1. triclinic MnCr₂Se₄ in P1̄, neutral Cr monovacancy (V_Cr), 28-atom supercell: GGA-PBEsol average outward movement of the atoms coordinating the defect site 0.018 Å, max. displacement of host atoms 0.151 Å
2. orthorhombic Ag₆Cu₅Al in Amm2, neutral Cu monovacancy (V_Cu) (next to 4 Ag, 2 Al and 6 Cu), 36-atom supercell: r2SCAN meta-GGA average outward movement of the atoms coordinating the defect site 0.015 Å, max. displacement of host atoms 0.208 Å
3. monoclinic ordered In₀.₇₅Al₀.₂₅As₀.₇₅Sb₀.₂₅ in Pm, neutral As on the Al site (As_Al), 32-atom supercell: r2SCAN meta-GGA average outward movement of the atoms coordinating the defect site 0.109 Å, max. displacement of host atoms 0.263 Å
4. Ti4Pd5Zn in P4/mmm, neutral Zn-on-Ti antisite (site 1 of 2), 40-atom cell: r2SCAN meta-GGA average outward movement of the atoms coordinating the defect site -0.027 Å, max. displacement of host atoms 0.066 Å